Simulation summary

1. tetragonal CdCoOS [P4/nmm]: r²SCAN (remark: doubtful) formation energy -0.7 eV atom⁻¹
2. tetragonal NbRh2Zn [P4/mmm]: RPA@r2SCAN formation energy -0.5 eV atom⁻¹
3. BaCaSi4 [P-3m1]: r²SCAN intrinsic resistivity at 300 K 28 micro-ohm cm
4. tetragonal Al4PAs2Sb [I-42m]: r²SCAN unit cell dimension a 5.755 Å, c-axis length 11.46 Å, crystallographic density D_x 3.590 g/cc, average distance from each atom to its closest neighbor 2.439 Å
5. tetragonal Ta3Al2 [P4/mbm]: EAM (force field) C44 61.11 GPa, polycrystalline Poisson's ratio ν (Hill average) 0.393, longitudinal sound velocity v_l (polycrystalline) 4.377 km/s, v_t (polycrystal) 1.840 km/s, Debye temperature Θ_D from the average sound velocity 238.6 K
6. orthorhombic YRuAl2 [Cmcm]: HSE average volume per atom 19 Å³ per atom
7. L12 TiPd3 [Pm-3m], +2% biaxial strain in the (001) plane, other dimensions held: GGA-PBEsol density of states within about 0.2 eV of the Fermi energy 0.625 states/eV per atom, Fermi-surface average of v_F 1.936 10⁵ m/s, E_strain 15.61 meV atom⁻¹, average in-plane stress (tensile positive) 8.219 GPa
8. hexagonal Mn3Pb [P6_3/mmc]: GGA-PBEsol compression modulus 133 GPa
9. α-GeTe [R3m]: AM05 calculated E_gap 0.4 eV; vs experiment: optical gap 0.5 eV
10. orthorhombic Rb3TaSe2Po2 [Fmm2]: r²SCAN formation energy -1.0 eV atom⁻¹
11. tetragonal LiSbTe2 [P4mm]: PET-OMat-S+D3(BJ) (machine-learned potential) average volume per atom 28 Å³ per atom
12. CuTlTe2 [I-42d], -1% biaxial strain in the (001) plane: PET-MAD-S 1.6 (machine-learned potential) average volume per atom 31 Å³ per atom